## InGaZnO4 in a low-density amorphous state at 5.24 g/cm³, O atom (of a hydroxyl; neighbours Ga at 1.93 Å (which has 4 O), In at 2.36 Å (6 O), Zn at 2.44 Å (5 O); H at 0.967 Å; 0.97 Å from the defect) at interstitial H (charge +1; as a hydroxyl; nearest metals Ga at 2.5 Å, Zn at 2.7 Å, In at 2.9 Å, Ga at 3.0 Å and In at 3.0 Å)
LAK with a full core hole on r2SCAN geometries results
remark: such values missed their lab check; a learned potential made the glass
O K-edge XANES onset shift (same atom, with defect minus without): 1.62 eV
E_centroid(with defect) − E_centroid(without defect) for the same atom's O K-edge absorption: 0.73 eV

## wurtzite GaN (0001) slab model (space group P63mc, 7 cation layers, no substrate), 2×2 cell, with 3 × (OH⁻ added on the positive face and H⁺ added on the negative face), doped with 1 Y for Ga per 35 Å² cell, dopants in the outermost cation layer at the polarization's positive face
r2SCAN+rVV10 results
remark: not checked against measurements
mean change on doping in the bond vectors of cation layer 7, counted from the polarization's positive face: 0.00 Å

## B substituting for the Ge atom at a dangling-bond site (three Ge back bonds) near the Al2O3/Ge(001) interface, 0.5 Å into the Ge from interface 2, the lower (001) face of Ge against Al2O3
DFT-HSE06 results
remark: one site in one model; shallow levels aren't counted
preferred charge state for a Fermi level at the Ge valence-band edge: 0.00 e
most stable charge state for a Fermi level at the Ge conduction-band edge: -1 e

## C diffusion along the (11-24)[1-100] symmetric tilt grain boundary in hcp Ru
DFT-PBEsol results
remark: the same calculation in r2SCAN missed its lab check
segregation energy from the energetically most favorable site in bulk ruthenium (negative if exothermic): -1.47 eV

## MgZnO2 (Pmc21) with 12.5% of the Zn sites occupied by Ce (2.6×10²¹ cm⁻³), ordered alloy, periodic array of neutral dopants, at the undoped r2SCAN lattice, no spin-orbit coupling
DFT-r2SCAN results
remark: not checked against measurements; dopant states pin the Fermi level, so the carrier count is an estimate
percentage contribution of cerium to the conduction band minimum (CBM): 6.9 %
minority-minus-majority spin splitting of the conduction band minimum (CBM): 0.063 eV

## the aqueous conversion of [TiO(C2H4O2)(OH)2]²⁻ (distorted square pyramidal, singlet, ligand bound by 2 alcohol O) to [Ti(C2H4O2)(OH)4]²⁻ (octahedral, singlet, ligand bound by 2 alcohol O), balanced by liquid water; ligand, in any protonation state: ethylene glycol
r2SCAN-D4/SMD//B3LYP-D4 with no outer waters results
remark: not checked against measurements
ΔG°(25 °C): 2.0 kJ mol⁻¹

## HfZrO4 (Pc), Y on Zr's site next to a vacancy of O, on the O site with 1 Hf + 2 Zr neighbours at a mean 2.11 Å, net spin 1 μB at charge 0 and 0 μB at charge -1, in a metastable form at charge -1
DFT-HSE06 results
remark: the pair isn't bound at some charges; such barriers missed their lab check, and real ones can be far lower
classical electron trapping barrier from configuration-coordinate potential energy curves, defect charge 0 before capture: 0.03 eV
Marcus activation energy for electron capture by the defect in charge state 0: 0.02 eV

## alpha-cristobalite SiO2 (101) surface carrying 4.9 × 10¹⁴ single silanols/cm², band of the O-H stretch of weakly hydrogen-bonded OH bonded to Si (one mode per cell) at the reacting site after the step O-Mo(NMe2)3* → O-MoH(NMe2)2* + MeN=CH2 (earlier: Mo(NMe2)4 binds at O-H and loses NMe2 as HNMe2), 1.6 nm² cell
rev-vdW-DF2 results
remark: the product may have lower forms
mean internuclear distance r of the bonds taking part in the stretch: 0.999 Å

## a-InGaZnO (In:Ga:Zn = 1:1:2), Ga atom (neighbours O at 1.81, 1.84 and 1.85 Å; H at 1.69 Å; nearest metal Zn at 2.87 Å; 1.69 Å from the defect) at an O vacancy with one H 3.4 Å away (charge -1; as H on metal; the missing O was bonded to 1 Ga and 3 Zn; the metals nearest to the vacant site are Zn at 1.5 Å, Ga at 1.6 Å, Zn at 2.8 Å, Zn at 3.3 Å and Zn at 3.4 Å)
HSE06 ΔSCF on r2SCAN geometries results
remark: not checked against measurements; a learned potential made the glass; metals trap two of the electrons, and in HSE06 such forms are almost never as stable as charge +1; without the cell's charged background, about 0.2 eV higher per unit of positive charge
gallium 2p core-level binding energy minus its mean value in the film without defects: 0.40 eV

## near-interface Ga dangling bond with three N back-bonds at SiO2 on both polar faces of GaN, 0.7 Å into the GaN from interface 1, the Ga face, (0001), of GaN against SiO2, total charge 0, reaction: among the atoms of Ga-H + HF, a step that breaks Ga-O and F-H and forms Ga-F and H-H
RPBE results
remark: one path at one site in one model; the H2 is bound to the site; an end point may not be fully relaxed; not checked against measurements
initial-state energy relative to the isolated neutral passivated site and gas-phase HF: 0.26 eV

## amorphous indium gallium oxide with an atomic In:Ga ratio of 1:5, metal with a share of the trapped electrons at an O vacancy holding one H (charge -1; with two electrons trapped on metals)
DFT-r2SCAN results
remark: such values missed their lab check; a learned potential made the glass; some sites may ionize in a larger cell; some sites aren't minima in HSE06; some sites include a lasting rearrangement of the glass; most sites are probably less stable than at charge +1
average magnitude of ⁷¹Ga C_Q in GaO_4 environments (6 sites): 17.7 MHz

## rutile tin dioxide, Re on the Sn site, charge +2, spin 1/2, about D2h symmetry, nucleus: O with 3 Sn at 2.05 to 2.10 Å, 3.78 Å from the atom with the most spin, mean of 4 alike
r2SCAN on HSE06 geometries results
remark: in a test radical the isotropic part was over 25% off the all-electron value
¹⁷O Fermi contact term: -10.3 MHz
anisotropic part b of the ¹⁷O hyperfine interaction (A∥ = a_iso + 2b): -2.03 MHz